Within transition-state theory on r²SCAN+rVV10 (no better than guessing on published processes), the initial uptake of HfCl4 after the inhibitor (dimethylamino)trimethylsilane (100 Pa; a full layer wherever it stays) on bare Cu(111) versus methylated amorphous SiO2 (SiOCH model) with 2.8 Si-CH3 per nm² and 1.4 OH per nm² (precursor at 10 Pa) (remark: this method missed its lab check on sticking probabilities; first steps on ideal surfaces, not a film's selectivity; one patch of a glass that a learned potential made; the limits are for a further step that takes 1 s or no time; the slab may have a lower form; this approach missed its lab check on selectivity) is found to have a lower limit of log10 of the uptake rate on Cu(111) over that on SiOCH (150 °C) of 3.3, a lower limit of log10 of the uptake rate on Cu(111) over that on SiOCH (250 °C) of 0.3, a lower limit of log10 of the uptake rate on Cu(111) over that on SiOCH (350 °C) of -1.7, a upper limit of log10 of the uptake rate on Cu(111) over that on SiOCH (150 °C) of 6.3, a upper limit of log10 of the uptake rate on Cu(111) over that on SiOCH (250 °C) of 5.8 and a upper limit of log10 of the uptake rate on Cu(111) over that on SiOCH (350 °C) of 5.5.

An O atom (bonded to 4 In at 2.14 to 2.31 Å) in amorphous In-Ga mixed oxide with a molar In-to-Ga ratio of 3:1 (defect-free, quenched sample 3) was studied in r2SCAN (remark: such values missed their lab check; a learned potential made the glass), where its quadrupole coupling C_Q of ¹⁷O equals 2.28 MHz and its field-gradient asymmetry η equals 0.59.

the elementary step CH3CH(CH2)NC(CH3)NCH(CH3)CH3* + O* → CH3CH(CH)NC(CH3)NCH(CH3)CH3* + OH* on Co(0001) was studied in RPBE//rev-vdW-DF2 (remark: not checked against measurements), where its reaction energy (each species adsorbed separately) equals 0.06 eV.

N occupying the oxygen site in underdense a-InGaZnO4 (ρ = 5.24 g cm⁻³) (at an O site originally bonded to Ga at 1.86 Å, Ga at 1.90 Å, Zn at 2.03 Å, Zn at 2.27 Å) was studied in HSE06 (remark: a learned potential made the glass; not checked against measurements, and a related check on crystals missed; a single hole may be bound too weakly; one site in one model; includes a lasting rearrangement of the glass), where its transition level below conduction band (+1/0) equals 1.54 eV and its transition level above valence band (+1/0) equals 0.94 eV.